Simulation summary

4H-CSi in P63mc, #186, Al(C), hexagonal C position in the 4H lattice, charge q = +1, 2 unpaired e⁻, free-carrier scattering omitted, defects at 1E20/cm3, directional avg.
functional: HSE06 (partly with r2SCAN force constants) + T-matrix and Boltzmann transport
remark: the same calculation in r2SCAN missed its lab check on dopants that give free carriers; the defect's scattering is probably a little low; leaves out scattering by the defect's spin or reorientation; from a small supercell, whose images affect the defect strongly
lattice thermal conductivity at 300 K (free paths limited by boundaries to 20 nm): 22.7 W/(m K)
lattice thermal conductivity at 300 K (free paths limited by boundaries to 100 nm): 44.3 W/(m K)
lattice thermal conductivity at 300 K (free paths limited by boundaries to 1000 nm): 75.6 W/(m K)